DFT results

| Compound | Symmetry | System | Functional | Remark | Result |
|---|---|---|---|---|---|
| MgSiN2 | P3m1 | (11-20) surface, 10.8 Å film | LDA | - | electron affinity 3.2 eV |
| Re7B3 | P63mc | v_Re^0 (site 3 of 3), supercell size: 40 atoms | PBE | - | density of states within about 0.4 eV of the Fermi level 0.538 states/eV per atom |
| PtNiSe2 | R3m | sheet, 1 ML | LDA | doubtful | work function 5.3 eV |
| rhombohedral molybdenum diboride | - | (11-20) surface plane, d_slab = 6.0 Å | r²SCAN | - | work function 4.8 eV |
| ordered Hf0.5Zr0.5 | P-6m2 | (11-20) surface plane, d_slab = 12.9 Å | LDA | doubtful: it includes the strain energy of another functional's geometry | surface energy 2.1 J/m2 |
| SnGe2Sb2Te6 | Cm | Ga_Ge (site 1 of 2), site fraction 1/6 | r²SCAN+rVV10 | - | lattice constant a 7.337 Å; lattice constant b 4.230 Å; lattice constant c 21.72 Å; mean distance from the doped site to its 3 nearest neighbours 2.865 Å; change in volume per atom -0.536 % |
| Re2C | P63/mmc | (10-10) surface plane, d_slab = 9.9 Å | PBE | - | surface energy 3.6 J/m2 |
| manganous sulfate | Cmcm | N_O (3-fold site), 12.5% N doping | PBE | - | net spin moment of the cell 9 μB; largest spin moment on one atom 4.087 μB |
| Ba2AsSbO6 | P4/mmm | - | MACE-MPA-0 (machine-learned potential) | - | volume 15 Å³/atom |
| GeSi5 | P3m1 | (11-20) surface plane, 7.8 Å film with H-terminated surfaces | PET-OMAD-S (machine-learned potential) | - | surface energy relative to the bulk and H2 molecules 0.164 J/m² |
| TiWAl | Fmm2 | (001) surface plane, d_slab = 7.0 Å | WC | - | density of states within about 0.2 eV of the Fermi level 1.364 states/eV per atom |
| TaWO4 | P-6m2 | - | rVV10 | doubtful | density of states within about 0.4 eV of the Fermi level 0.344 states/eV per atom |